Calculated properties

Al4 In1 P5 (I-4), O(P) defect (next to 4 Al), 1 out of 15 / HSE06 / calculated widest band gap in the vicinity of the Fermi level: 1.605 eV / net magnetic moment of the simulation cell (spin only): 1 μ_B / maximum local spin moment: 0.030 μ_B
Ni2BiS (Pmma) / MACE-MPA-0 (machine-learned potential) (remark: doubtful: it includes the strain energy of another functional's geometry) / enthalpy of formation: -0.2 eV/atom